Simulation summary

compound & symmetry & method & formation energy from the elements [eV per atom] \\
\hline
tetragonal Ca$_2$CuO$_2$F$_2$ & I4/mmm & r2SCAN+U & -2.99 \\
monoclinic PrSbO$_4$ & P2$_1$/c & DFT (r2SCAN) & -2.52 \\
orthorhombic niobium oxide phosphate & Pnma & DFT (r2SCAN) & -2.68 \\
rhombohedral Rb$_4$CaCl$_6$ & R-3c & r2SCAN+rVV10 & -2.46 \\